First-principles data

When the C11b WSi2 (413) twin boundary is calculated with PBEsol + Landauer transport (remark: the same calculation in r2SCAN missed its lab check on pure metals' clean boundaries; sensitive to the cell, as the crystal has few channels), the specific resistance is 27.1 fΩ m², the mean electron reflectance is 80.3 % and the Landauer conductance divided by cross-sectional area is 0.02963 ×10¹⁵ S/m².
When the (103)[010] symmetric tilt grain boundary in θ-CuAl2 is calculated with LAK + Landauer transport (remark: the same calculation in r2SCAN missed its lab check on pure metals' clean boundaries; may include another fault beside the boundary), the specific resistance is 0.884 fΩ m², the mean electron reflectance is 48.1 % and the Landauer conductance divided by cross-sectional area is 0.5439 ×10¹⁵ S/m².